CePtGa intermetallic [Pnma] was studied in r2SCAN+rVV10 (remark: the magnetic order is undecided), where its largest atomic moment equals 0.87 μB, its magnetisation equals 0.20 T, its size of the spin polarisation at Fermi level equals 54 % and its lead of parallel spins over the best other order equals 5 meV per magnetic atom.
Within r2SCAN+rVV10, RbCrSnS4 [Pm] is found to have a largest atomic moment of 2.76 μB, a magnetisation of 0.00 T and a lead of parallel spins over the best other order of -21 meV per magnetic atom.